Simulation summary

Crystal & Space group & System & Method & Remark & Result \\
\hline
rhombohedral Ga$_2$Al$_3$PAs$_4$ & R3m, #160 & - & r²SCAN & - & volume 22 Å³ per atom \\
IrRhCoAl3 & P4mm & (110) surface, 8.3 Å film & r²SCAN & - & mean distance to the nearest neighbour 2.493 Å; distance between the film's outermost nuclei 6.438 Å; shortest distance between two atoms 2.412 Å \\
monoclinic Sn$_3$S$_4$Se$_2$ & C2/m, #12 & - & rev-vdW-DF2 & - & formation energy -0.5 eV per atom \\
trigonal Hf$_3$Ti$_3$GeSi$_2$ & P31m, #157 & - & PBEsol & - & density of states within about 0.4 eV of the Fermi level 0.671 states/eV per atom \\
tetragonal IrRh$_3$ & I4/mmm, #139 & (100) slab, 9.5 Å film & MS-B86bl & doubtful: it includes the strain energy of another functional's geometry & surface energy 2.8 J/m² \\
NbNi$_3$ & - & (0001) film, about 13 Å thick, with Ta for the outermost Nb & PBEsol & - & mean distance to the nearest neighbour 2.508 Å; height between the outermost atoms 10.58 Å; distance from a replaced site to the nearest atom of the rest of the film 2.539 Å \\
padmaite (PdBiSe) & - & (001) slab, 12.8 Å film & r²SCAN & - & mean distance to the nearest neighbour 2.641 Å; distance between the film's outermost nuclei 11.33 Å; shortest distance between two atoms 2.571 Å \\
tetragonal La$_2$Hf$_2$O$_5$Se$_2$ & I4/mmm, #139 & - & HISS+SOC & - & calculated band gap 3.0 eV \\